Calculated properties

Within HSE06 ΔSCF on r2SCAN+rVV10 geometries, a surface Zr atom (bonded to 6 O, and to N of the adsorbate; 1.3 Å below the adsorbate-free surface's top heavy atom) beside the adsorbed product of the step O-H* + O-Zr(NMe2)3* → (O)2Zr(NMe2)2* + HNMe2 (earlier: Zr(NMe2)4 binds at O-H and loses NMe2 as HNMe2) on (-111)-oriented monoclinic ZrO2 after surface hydroxylation (4.5 × 10¹⁴ OH/cm² in bridging sites) (coverage 0.75 × 10¹⁴ cm⁻²) (remark: its lab check passed, but had no case like this; its calibration, in a metal, may not carry over; the product may have lower forms; less sure for a transition metal in a compound) is found to have a binding energy Eb of the zirconium 3d5/2 level with respect to the vacuum level of the surface without adsorbates (calibrated to one measured line) of 186.00 eV.